Simulation summary

According to r²SCAN+U, MnPtGeO6 [P-31c] (at 300 K) has a median heat-carrier MFP of 52 nm, a median phonon group velocity (heat-carrying modes) of 3.5 km s⁻¹ and a median τph (heat carriers) of 14 ps.
According to r²SCAN with spin–orbit coupling, electrons as charge carriers in orthorhombic GaLaBaO4 [P2_12_12_1] has a Seebeck coefficient at 300 K and a carrier concentration of 1e+18 cm⁻³ of -532 μV K⁻¹, a Seebeck coefficient at 300 K and a carrier concentration of 1e+19 cm⁻³ of -342 μV K⁻¹, a Seebeck coefficient at 300 K and a carrier concentration of 1e+20 cm⁻³ of -185 μV K⁻¹ and a Seebeck coefficient at 300 K and a carrier concentration of 1e+21 cm⁻³ of -54 μV K⁻¹.
At the r²SCAN+rVV10 and r²SCAN level, orthorhombic C5H4O4 [Cmcm] shows a ⟨ħω_LO⟩ of 33 meV.
At the r²SCAN+rVV10 level, hexagonal CuBaAs [P6_3/mmc] shows a u_rms,∥c(Ba, 298 K) of 0.095 Å, an rms displacement of Ba perpendicular to c at 298 K of 0.094 Å, a u_rms,∥c(Cu, 298 K) of 0.103 Å, an rms displacement of Cu perpendicular to c at 298 K of 0.100 Å, a u_rms,∥c(As, 298 K) of 0.104 Å and an rms displacement of As perpendicular to c at 298 K of 0.080 Å.